DFT results

crystal, space group, system, method, remark, result
substitutional Cu on Si sites at the (110) twin boundary of MnP-type NiSi, -, one solute atom per 0.68 nm², RPBE, not checked against measurements; the fracture surfaces are metastable, "Rice-Wang change in work of separation per solute atom, solute at its most stable site on either fracture surface (negative if embrittling) 0.23 eV"
In2O3 in the amorphous phase, -, "O atom (neighbours In at 2.13 Å (which has 6 O), In at 2.13 Å (5 O), In at 2.21 Å (6 O), In at 2.31 Å (5 O); 2.99 Å from the defect) at an O vacancy holding one H (charge +1; as H on metal; the missing O was bonded to 4 In; nearest metals In at 2.2 Å, In at 2.2 Å, In at 2.4 Å, In at 2.6 Å and In at 3.6 Å)", DFT (r2SCAN), "not checked against measurements; a learned potential made the glass; includes a lasting rearrangement of the glass; without the cell's charged background, about 0.2 eV higher per unit of positive charge; with the core hole its sign may differ", "initial-state O 1s core-level binding energy shift relative to the O average in the defect-free film -0.05 eV; O 1s BE shift (initial state only, same atom, defective minus pristine) 0.67 eV"
OH-terminated amorphous HfO2 (6.7 OH nm⁻²), -, "reaction O-[C6H11]* + HfCl4 → O-HfCl3* + [C6H11]Cl at a full inhibitor layer of 3-hexyne (bound by hexyne + H* → C6H11*; 2.5 per nm²), less one molecule per cell,, 1.19 nm² cell, gas at 10 Pa", transition-state theory on rev-vdW-DF2//r2SCAN+rVV10, not checked against measurements; one patch of a glass that a learned potential made; with estimated vibrations, "log10 of the first-order rate constant for reaction of the adsorbed species, in s⁻¹, at 250 °C -3.3"
gas-phase dissociation AlMe2(OMe)⁺ → AlMe(OMe) + CH3⁺, -, -, ωB97M-V//ωB97X-D3(BJ), not checked against measurements, ΔE_diss(0 K) 4.30 eV
O_Si defect 0.4 Å beneath the Sc-terminated (010) surface of ScSi, -, "axes c < a < b, O relaxes off the site", rev-vdW-DF2, "metastable, as a structure with a displaced host atom lies lower", signed vertical distance of O above the clean slab's top atoms 0.94 Å; off-site relaxation distance of oxygen 1.74 Å; O–Sc nearest-neighbour distance 1.94 Å; partial charge on O from Bader analysis -1.26 e; maximum host-atom displacement Δr_max 0.30 Å
"GaCl2(H2O)–PH2 + H3O⁺(aq) (Ga–P acid hydrolysis, GaP cluster model)", -, "3 further explicit waters, etchant at 1 mol/L, hydrolysis", PBE0-D3(BJ)/SMD//B3LYP-D4, "this method missed its lab check; the metal has fewer neighbors than in many solids, so may react far more easily than its film; the metal may hold too few waters; ωB97M-V's barriers on metals are below measured ones", "ΔG‡(25 °C, largest rise from reactants or any earlier minimum) 44.5 kJ/mol; common logarithm of the transition-state theory (TST) rate per bond per second in 1 molar etchant at 25 °C 5.0"
Lu3Ru, Pnma, "r2SCAN structure, axes c < a < b", LAK, -, "resistivity–mean free path product for transport along a, constant-λ approximation 53.4 ×10⁻¹⁶ Ω m²; product of bulk resistivity and electron mean free path for current along b, with constant mean free path 27.4 ×10⁻¹⁶ Ω m²; ρλ along the c axis at constant λ 45.8 ×10⁻¹⁶ Ω m²; ρ×λ figure of merit (constant mean free path, from the isotropic average of the conductivity tensor) 39.0 ×10⁻¹⁶ Ω m²"
OH-terminated amorphous InGaZnO4 (6.9 OH nm⁻²), -, "reaction Ru(tmm)(CO)3 → Ru(tmm)(CO)2* + CO (Ru(tmm)(CO)3 = tricarbonyl(trimethylenemethane)ruthenium) at a full inhibitor layer of butanethiol (bound by BuSH + OH* → C4H9S* + H2O; 5.2 per nm²), less one molecule per cell,, 1.16 nm² cell, gas at 10 Pa", transition-state theory on HSE06-D3(BJ)//r2SCAN+rVV10, not checked against measurements; a higher saddle may lie on the way; no saddle was found; one patch of a glass that a learned potential made; the products lie above the transition state; the slab has a lower form; with estimated vibrations, "log10 of the site-normalised net rate (s⁻¹) at 150 °C, parallel reactions not considered -29.9; log10 of the site-normalised net rate (s⁻¹) at 250 °C, parallel reactions not considered -24.2; log10 of the site-normalised net rate (s⁻¹) at 350 °C, parallel reactions not considered -20.4"
gas-phase dissociation BiPh3 → BiPh2 + Ph, -, -, r2SCAN-D4//ωB97X-D3(BJ), not checked against measurements, dissociation energy at 0 K 2.41 eV
NiSi2, Fm-3m, "cleavage on the (110) plane, fluorite-type structure, cut between atomic planes 1.90 Å apart, with Ni and Si outermost on both sides", DFT (r2SCAN), not checked against measurements, "relaxed W_sep (1×1 cell, total for the two surfaces) 2.48 J m-2; unrelaxed cleavage energy (total for both faces) 2.76 J m-2; maximum traction under rigid separation 23.9 GPa; displacement jump at peak traction 0.45 Å; rigid W_sep per broken bond 0.44 eV"
(2×2) phase of fcc-site O on Ir(111) at 1/4 ML coverage, -, "C atom (bonded to H, 2 C and Zr; one of 5 alike) of intact adsorbed ZrCp(NMe2)3, coverage 0.98 per nm²", r2SCAN+rVV10, -, d(C–H) 1.08 Å; minimum bond distance r_min(C–C) 1.41 Å; C-C bond length (max) 1.42 Å; d(C–Zr) 2.55 Å; z − z(top heavy atom of the adsorbate-free surface) 3.4 Å
clean Mo(110), -, "reaction MoO2Cl2 → MoOCl2* + O* at a full inhibitor layer of methanesulfonic acid (bound by MeSO3H → CH3SO3* + ½ H2; 5.9 per nm²), 1.54 nm² cell", r2SCAN+rVV10, "not checked against measurements; an inhibitor lifts off the surface, over an unknown barrier; includes a rearrangement of the surface; the inhibitors move aside, over an unknown barrier; the top may be a constrained point on the way into the layer", "TS energy relative to separated reactants 0.32 eV; ΔE‡ shift of the TS level by the inhibitor (inhibited − uninhibited, best site on each) 5.48 eV"
gaseous SiEt4, -, name: tetraethylsilane, ωB97M-V without VV10//ωB97X-D3(BJ), not checked against measurements, mean static electronic polarizability volume α′ 18.6 Å3
clean W(110), -, "MoOCl4 adsorbed on a full inhibitor layer of trimethoxy(propyl)silane (bound by Si(nPr)(OMe)3 → SiC5H13O2* + CH2O* + ½ H2; 2.0 per nm²), 1.48 nm² cell", r2SCAN+rVV10, "the adsorbed precursor is ionized, so this holds only at about one per cell", nearest-neighbor distance from the molecule's Cl to inhibitor H 2.76 Å; vertical distance of the precursor's Mo above the undisturbed layer's highest heavy atom 0.1 Å; net QTAIM (Bader) charge of the adsorbed species -0.89 e
In-Zn-O in the amorphous phase (In:Zn at. ratio 1:3), -, "In atom (bonded to 5 O; 3.83 Å from the defect) at interstitial H (charge -1; as H on metal; nearest metals Zn at 1.8 Å, Zn at 1.9 Å, In at 2.1 Å, Zn at 2.9 Å and Zn at 3.0 Å)", HSE06 on r2SCAN geometries, "such values missed their lab check, which had only other elements; a learned potential made the glass; usually not the lowest form at this charge", ¹¹⁵In NQCC (C_Q) 73 MHz
"a single In adatom on Si(111), with one H on each top Si atom", -, -, r2SCAN+rVV10, this method missed its lab check on metal adatoms; a lower site between the capping atoms may have been missed, "adatom adsorption energy E_ads (gas-phase atom as zero, negative if bound) -0.760 eV"
bare RuAl(110), -, "Al atom (in C4H10AlO; bonded to O and C, and to 2 Ru of the surface) of reacted AlMe2(OiPr) (split into C4H10AlO (on Al and Ru) and CH3 (on Ru)), coverage 1.00 per nm²", RPBE ΔSCF on r2SCAN+rVV10 geometries, "its lab check passed, but had no case like this; its calibration, in a metal, may not carry over; other products may be lower", aluminum 2p3/2 electron binding energy below the Fermi level after calibration against a single experimental peak 72.46 eV
the gas-phase dissociation AlCl3(py) → AlCl2(py) + Cl, -, py: pyridine, B2GP-PLYP-D3(BJ)//ωB97X-D3(BJ), not checked against measurements, dissociation energy at 0 K 5.33 eV
tantalum nitride TaN, P-6m2, Ag interstitial defect (Ag_i), DFT (r2SCAN), "not checked against measurements; a lower, disordered structure isn't counted; it pushes an atom of N off its site", heat of solution of Ag from bulk silver 14.58 eV
electron-attachment-induced fragmentation of vapor-phase OsO4 into OsO3⁻ and neutral O, -, -, CCSD(T)//ωB97X-D3(BJ), not checked against measurements; a large triples correction, thermodynamic threshold energy at 0 K 2.12 eV
bare Ru(0001), -, "Cl atom (bonded to 3 Ru of the surface) of reacted SiHCl3 (split into Cl2Si (on Ru), H (on Ru) and Cl (on Ru)), coverage 0.99 per nm²", r2SCAN ΔSCF on r2SCAN+rVV10 geometries, not checked against measurements; other products may be lower, "ΔBE(Cl 2p3/2) vs. Cl bonded to Si in SiHCl3(g) (adsorbate-free surface work function Φ added) -2.77 eV; Cl 2p3/2 BE shift, initial-state part (adsorbate-free surface WF added, reference: Cl bonded to Si in gas-phase SiHCl3) 0.73 eV; Cl 2p3/2 core-level shift minus its initial-state part, both relative to Cl bonded to Si in gas-phase SiHCl3 and with the adsorbate-free surface work function added -3.50 eV"
glassy AlF3, -, "reaction Al* + 3 F* + SiH4(g) → Al vacancy + AlHF2(g) + SiH3F(g) at a top Al atom (originally bonded to 5 F), 1.39 nm² cell", ωB97M-V//r2SCAN+rVV10, r2SCAN+rVV10 missed its lab check on which materials etch; one site of one small amorphous model, ΔE_rxn per atom removed (overall reaction) 4.61 eV
transition state in the aqueous cleavage of the Si-O bond of Si(OSiH3)2(CH3)-OSiH3 (a cluster model of a low-k organosilicate) by HCl, -, "3 further explicit waters, etchant at 1 mol/L, its parts already together, direct path with no adduct; at this point: Si-Cl forms, Si-O breaks and 2 H transfers", ωB97M-V/SMD//B3LYP-D4, -, WBI(Si–O_leaving) 0.22; intrinsic atomic orbital (IAO) charge on the Si center 1.65 e; intrinsic atomic orbital (IAO) charge of the departing oxygen -0.86 e; Wiberg bond index of the forming Si–Cl bond 0.62
atomic hydrogen incorporated interstitially just below the Si-terminated (111) facet of C54 TiSi2, -, "axes a < b < c, the most weakly bound atom of an adsorbed layer of 10.3 H atoms/nm² (7 per cell), with the others left on the surface, most stable site 2.15 to 4.3 Å deep", rev-vdW-DF2, "this method missed its lab check on pure metals; the clean surface is partly reconstructed; the layer reconstructs the surface, and other reconstructions may be lower", energy with respect to surface-adsorbed H 0.59 eV